First-principles data

* orthorhombic CaGeIrSn [Cmc21], at 2 GPa: HISS volume 19.7 Å³/atom